Computed values

the Σ7 (321)[-111] symmetric tilt grain boundary in bcc W, pulled along its normal at 0 K with the lateral lattice held, 60-site bicrystal 5.5 Å across at its narrowest with boundaries 13 Å apart, 450 eV cutoff, strain counted from the clean bicrystal's length, tension positive / PBEsol (remark: not fully relaxed) / tensile stress at 12% strain: 16.7 GPa
interstitial B at the Σ9 (114)[1-10] symmetric tilt grain boundary in bcc Mo, one B atom per 0.21 nm² of boundary, pulled along its normal at 0 K with the lateral lattice held, 36-site bicrystal 4.5 Å across at its narrowest with boundaries 14 Å apart, strain counted from the clean bicrystal's length, tension positive / RPBE (remark: not fully relaxed) / tensile stress at 24% strain: 24.5 GPa
a perfect crystal of fcc Cu, pulled normal to (111) at 0 K with the lateral lattice held and no shear, in its smallest cell, which allows no slip, tension positive / PBEsol / tensile stress at 0% strain: 0.1 GPa / tensile stress at 3% strain: 7.4 GPa / tensile stress at 6% strain: 13.2 GPa / tensile stress at 9% strain: 17.8 GPa / tensile stress at 12% strain: 21.2 GPa / tensile stress at 15% strain: 23.6 GPa